Calculated properties

Crystal; Space group; Case; Theory; Remark; Result
BaCu8In7O15F; No. 8; (100) face; DFT-r2SCAN; may be polar; specific surface energy 0.71 J m-2
PdPtCdBi; Cmcm; -; DFT-r2SCAN; -; magnetization M 0.00 Bohr magnetons per atom